When the Li9BiSb2(001) surface in No. 71 (slab thickness = 13.9 Å) is calculated with HISS+SOC, the calculated minimum direct energy gap is 1.183 eV.

When CsTlTeSe2 in No. 12 is calculated with DFT (r2SCAN), the a-axis lattice constant is 14.87 Å, the length of lattice vector b is 5.423 Å, the lattice parameter c is 11.82 Å, the density ρ is 5.562 g/cc, the mean nearest-neighbour distance is 2.958 Å and the conventional unit-cell parameter β is 128.7 deg.

We ran r2SCAN0 on stannite Cu2CdGeSe4 (remark: doubtful) and found that its calculated largest energy gap near the Fermi level is 1.639 eV. Experimentally, it has a band gap of 1.29 eV (stannite, 300 K, indirect).

When a neutral native barium interstitial (Ba_i) in BaCoSi in No. 129 (supercell of 24 atoms) is calculated with DFT (r2SCAN) (remark: doubtful), the net spin magnetization integrated over the cell is 1.655 μ_B.

We ran SevenNet-0 (machine-learned potential) on Hf3Fe in No. 63 and found that its G_VRH is 10.69 GPa, its VRH-averaged elastic modulus E is 30.92 GPa, its maximum zone-centre vibrational frequency of the computational cell is 193.3 cm⁻¹, its νH is 0.446, its longitudinal wave speed cL in a polycrystal is 2.953 km/s and its transverse acoustic velocity vT in polycrystalline form is 0.921 km/s.

We ran hybrid DFT (HSE06) on the (110) surface of MgInSnBi in P4mm (14.6 Å film) and found that its calculated bandgap energy is 0.00 eV.

We ran revTPSS on the Cd2SPo(110) surface in No. 122 (slab thickness = 8.9 Å) and found that its VBM depth below vacuum is 5.32 eV.

We ran MACE-MPA-0+D3(BJ) (machine-learned potential) on As substituting for Sb (site 1 of 3) in In8P5Sb3 in Pm (1 in 6) and found that its substitution energy E_sub is -0.51 eV.

When the TaMo(100) surface in No. 12 (slab thickness = 4.0 Å) is calculated with r2SCAN+SOC, the density of states within about 0.2 eV of the Fermi energy is 1.102 states/eV per atom.

We ran DFT (r2SCAN) on gallium replacing arsenic (Ga_As) (site 1 of 3) in CuGe3As4 in No. 31 (on 1 of 16 sublattice sites) and found that its substitution energy E_sub is -0.34 eV.

When a neutral germanium-on-zinc antisite (Ge_Zn) (5-fold site) in Sr2Zn3SnGe4 in No. 115 (supercell of 30 atoms) is calculated with DFT (r2SCAN), the mean radial shift ⟨Δr⟩ of the defect's first neighbours (negative if inward) is 0.092 Å and the maximum host-atom displacement Δr_max is 0.118 Å.

When boron replacing carbon (B_C) in TiMnGaC in No. 187 (on 1 of 8 sublattice sites) is calculated with r2SCAN+rVV10, the density of states within about 0.4 eV of the Fermi energy is 0.536 states/eV per atom, the spin polarisation near the Fermi level is 3.45 %, the net spin magnetization integrated over the cell is 16.3 μ_B and the maximum site-projected spin moment is 2.285 μ_B.

We ran DFT (LDA) on the BaSr2Fe2O6(101) surface in No. 139 (slab thickness = 7.6 Å) (remark: not the ground state) and found that its magnetic moment is 0.81 μ_B/atom.

We ran DFT (LDA) on a thin film exposing the (010) face of TiIr (~8 Å thick ({110} of the parent tetragonal lattice), outermost Ir replaced by Ni) and found that its calculated bandgap energy is 0.00 eV.

We ran DFT (r2SCAN) on the (10-10) surface of Sc3CoAl3Sn2 in P-62m (18.0 Å film) and found that its density of states within about 0.2 eV of the Fermi energy is 0.379 states/eV per atom.

We ran MS-B86bl on the (11-20) surface of ZrAgAl in P-6m2 (11.2 Å film) and found that its workfunction is 4.10 eV.

We ran r2SCAN+D3(BJ)-ATM on the Sr2YSbO6(11-20) surface in No. 148 (slab thickness = 8.8 Å) and found that its E_vac − E_CBM is 3.03 eV.

We ran vdW-DF2 on germanium replacing nitrogen (Ge_N) in MgCN2 in No. 166 (on 1 of 32 sublattice sites) and found that its net spin magnetization integrated over the cell is 1 μ_B and its maximum site-projected spin moment is 0.287 μ_B.

We ran DFT (PBEsol) on copper replacing platinum (Cu_Pt) (site 1 of 3) in PtPdSi in No. 6 (on 1 of 12 sublattice sites) and found that its substitution energy E_sub is 0.88 eV.

When the RuIr2NiAl4(110) surface in No. 99 (slab thickness = 10.5 Å) is calculated with optB86b-vdW (remark: doubtful: it includes the strain energy of another functional's geometry), the γ_surf is 2.27 J m⁻².

We ran DFT (r2SCAN) on the ordered CuTe0.5Se1.5(010) surface in No. 9 (slab thickness = 5.7 Å) and found that its E_vac − E_CBM is 4.73 eV.

When InSiTe3 in P-31m is calculated with HSE12s, the calculated minimum direct energy gap is 1.304 eV.

When the InAl2Sb3(010) surface in No. 9 (slab thickness = 13.3 Å) is calculated with WC, the calculated bandgap energy is 0.66 eV.

We ran PET-MAD-S 1.6 (machine-learned potential) on a neutral Ru-on-W antisite in W2Ru5Ir in I4/mmm (32-atom cell, from the pure elements) and found that its E_f is 0.80 eV.

When rubidium replacing strontium (Rb_Sr) in SrZrO3 in No. 62 (on 1 of 8 sublattice sites) is calculated with r2SCAN+D3(BJ)-ATM, the substitution energy E_sub is 5.29 eV.

We ran DFT (r2SCAN) on the (101) surface of Pd4Si in P4/nbm (9.1 Å film) and found that its workfunction is 4.74 eV.

We ran r2SCAN+D3(BJ) on the Ba2NF(10-10) surface in No. 166 (slab thickness = 5.7 Å) and found that its γ_surf is 0.72 J m⁻².

When the MgPb2S3(010) surface in No. 71 (slab thickness = 11.5 Å) is calculated with DFT (LDA) (remark: doubtful: it includes the strain energy of another functional's geometry), the γ_surf is 0.28 J m⁻².

When a neutral silicon-on-tellurium antisite (Si_Te) (site 2 of 2) in Sc8SiAs3Te4 in No. 166 (supercell of 32 atoms) is calculated with hybrid DFT (HSE06), the density of states within about 0.4 eV of the Fermi energy is 0.265 states/eV per atom.

When SrPdGa2 in R-3m is calculated with PET-MAD-S 1.6 (machine-learned potential), the bulk modulus B is 61 GPa.

We ran SCAN on gamma′-Fe3NiN and found that its density of states within about 0.4 eV of the Fermi energy is 0.732 states/eV per atom, its spin polarisation near the Fermi level is -76.82 % and its maximum site-projected spin moment is 2.747 μ_B.

When the Ti8N3O2(110) surface in No. 12 (slab thickness = 15.1 Å) is calculated with vdW-DF2, the calculated bandgap energy is 0.00 eV.